Simulation summary

Formula & Case & Method & Remark & Thermochemical threshold E$_{th}$(0 K) [eV] \\
\hline
gas-phase dissociative ionization e⁻ + mmp → Me2CO + CH2OMe⁺ + 2 e⁻ & parent molecule: 1-methoxy-2-methyl-2-propoxyl radical & CCSD(T)//ωB97X-D3(BJ) & not checked against measurements & 6.92 \\